At the LDA level, a 2D slab of SrBiSe₂F (remark: doubtful: it includes the strain energy of another functional's geometry) shows a formation energy of -1.8 eV/atom.
According to Stillinger-Weber (force field), Cd₂SeTe (P4̄m2, tetragonal) has a volume of 31 Å³/atom.